DFT results

N2 adsorbed on amorphous SiO2 with 4.1 OH per nm², coverage 0.69 per nm², intact; rev-vdW-DF2//r2SCAN+rVV10 (remark: the same calculation in r2SCAN+rVV10 missed its lab check; one small patch, and a learned potential made the glass; the surface is metastable, as it has a lower form); Ead (negative values indicate attraction to the surface) -0.22 eV
gas-phase dissociative ionization e⁻ + Hf(tBu)Cl3 → Hf(tBu)Cl2 + Cl⁺ + 2 e⁻; r2SCAN-D4//ωB97X-D3(BJ) (remark: not checked against measurements); thermochemical threshold at 0 K 18.41 eV
tetragonal TiAl3 intermetallic [#139], vacancy-assisted zinc migration, on Al's site, paired with a vacancy of Al; r2SCAN (remark: not checked against measurements; the host rearranges differently round the pair and the lone vacancy); impurity–vacancy binding energy (positive if attractive) 0.16 eV
hexagonal Ru [#194], free-standing [2-1-10] NW (diameter 1.21 nm), 23 atoms per repeat, 300 K, current along the wire, by projection on atomic spheres; r2SCAN (remark: magnetic here, unlike the bulk, perhaps spuriously; functionals differ widely on its moments; its moments gain little, and may vanish with more k-points); ballistic conductance fraction at undercoordinated sites 67.0 %
V_N near the interfaces of Si3N4 on polar-terminated GaN, 5.3 Å into the amorphous Si3N4 from interface 2, the N face, (000-1), of GaN against Si3N4, total charge +2, reaction: H in the N vacancy → the vacancy + H on a nearby anion; r2SCAN (remark: one path at one site in one model; a route with other bond changes is lower; not checked against measurements); Ea,fwd 2.35 eV; ETS − EFS 1.87 eV
Si, zinc–oxygen defect pair (Zn(Si)–O(i)), charge -1, spin 1/2, about Cs symmetry, nucleus: Si with 3 Si at 2.33 to 2.36 Å and 1 Zn at 2.36 Å, 3.46 Å from the atom with the most spin; DD-PBE0 on HSE06 geometries (remark: the isotropic part lacks core polarization); isotropic hyperfine constant a(²⁹Si) -110 MHz; anisotropic ²⁹Si hyperfine constant b (A∥ = a + 2b) -16.0 MHz
monoclinic InGaZnO4 (indium gallium zinc oxide) [#10], magnesium–fluorine defect pair (Mg(Zn)–F(i)), Ga and Zn ordered in rows, charge 0, spin 1/2, about C1 symmetry, nucleus: Ga with 5 O at 1.88 to 2.12 Å, 3.55 Å from the atom with the most spin; DD-PBE0 on HSE06 geometries (remark: a lower, rearranged state exists; the isotropic part lacks core polarization); gallium-69 contact hyperfine constant -34.8 MHz; dipolar hyperfine coupling T(⁶⁹Ga) (A∥ = A_iso + 2T) 2.76 MHz
V_N near the interfaces of SiO2 on polar-terminated GaN, 3.9 Å into the GaN from interface 1, the Ga face, (0001), of GaN against SiO2, total charge +2, reaction: H in the N vacancy → the vacancy + H on a nearby anion; HISS + transition-state theory with a kT/h prefactor (remark: one path at one site in one model; not checked against measurements); common logarithm of the forward rate coefficient in s⁻¹, with zero-point correction, at 125 °C -18.7; common logarithm of the forward rate coefficient in s⁻¹, with zero-point correction, at 400 °C -5.5; log10(k_rev/s⁻¹) with zero-point energy correction at 125 °C -4.1; log10(k_rev/s⁻¹) with zero-point energy correction at 400 °C 3.1
gas-phase dissociative electron attachment e⁻ + EtCp → C7H8 (SMILES CCC1=CC=C[C]1) + H⁻, parent molecule: ethylcyclopentadienyl radical; ωB97M-V//ωB97X-D3(BJ) (remark: not checked against measurements); thermochemical threshold at 0 K 4.14 eV
the gas-phase reaction TeMe(NEtMe) → TeMe + NEtMe; a collision-limit estimate on r2SCAN-D4//PBE0-D3(BJ) (remark: not checked against measurements; spin-orbit coupling is treated only roughly); maximum possible log10 k∞ at 200 °C, k∞ in s⁻¹ 2.8; maximum possible log10 k∞ at 300 °C, k∞ in s⁻¹ 5.6; maximum possible log10 k∞ at 400 °C, k∞ in s⁻¹ 7.5
[ZrF(H2O)7]³⁺ complex in water, dodecahedral, singlet; ωB97M-V/SMD//B3LYP-D4 with 12 explicit outer waters; net IAO charge on the outer-sphere waters 0.96 e
gas-phase reaction Al(CH2CHCH2)(CH3)2 → Al(CH2CHCH)(CH3) + CH4; PBE0-D3(BJ); modulus of the imaginary harmonic frequency of the transition structure 1400 1/cm; transition-state C–H bond length for the bond being broken 1.493 Å; transition-state Al–C bond length for the bond being broken 2.153 Å; length of the forming C-H bond in the transition state 1.443 Å
gas-phase silyl group transfer between SiCl(CH3)3 and Si2H6 producing CH3SiCl(CH3)SiH3 and SiH3CH3; ωB97X-D3(BJ); r(Si–C) of the reacting bond in the first reactant 1.86 Å; Mayer bond order in reactant 1 of the Si–C bond involved in the reaction 1.15; Hirshfeld atomic charge on silicon in reactant 1 0.39 e; length of the reacting Si–Si bond in the second reactant 2.33 Å; Mayer bond order for the Si-Si bond of the second reactant that undergoes reaction 0.95; q(Si) (Hirshfeld, reacting atom of reactant 2) 0.2 e
Si–Si bond rupture on H₂O attack in aqueous medium (silicon represented by the cluster SiH(SiH3)2–SiH3), 3 further explicit waters, in pure water, direct path with no adduct; r2SCAN-D4/SMD//B3LYP-D4 (remark: this method missed its lab check; in ωB97M-V/SMD it lies below a neighboring minimum, so is no barrier from that side); G_rel of the 2nd TS (2 H transfers, T = 25 °C, zero at isolated reactants) 115.9 kJ/mol
amorphous MoO3 with 4.1 OH per nm² (a model of molybdenum's native oxide), carrying the product of Mo(CO)6 → Mo(CO)5* + CO, reaction Mo(CO)5* + H2 → Mo(CO)4(H2)* + CO, 1.46 nm² cell; HSE06-D3(BJ)//r2SCAN+rVV10 (remark: not checked against measurements; its electronic state is in doubt; one patch of a glass that a learned potential made; the precursor's own reaction is doubtful); reaction energy from the separated reactants to the separated products 0.66 eV
polar orthorhombic (Pca21) HfO2 with Er on 6.25% of the cation sites and compensating vacancies on 1.56% of the O sites, stress-free, one quasi-random Hf30Er2O63 cell, uniform polarization reversal with oxygen crossing the cation planes, through Pbcm; r2SCAN+rVV10 (remark: not checked against measurements); ferroelectric switching barrier 164.9 meV per formula unit; reaction energy of polarization switching, E_final − E_initial, without dopant rearrangement 2.9 meV per formula unit; spontaneous polarization Ps (half the switched charge along c) 67.2 μC/cm2